Calculated properties

Q: What does HSE06 give for CsKScInCl6 (space group R3) (remark: doubtful: it includes the strain energy of another functional's geometry)?
A: The Cs2ScInCl6–K2ScInCl6 mixing energy (R-3 endmembers as reference) is 5.703 meV/atom.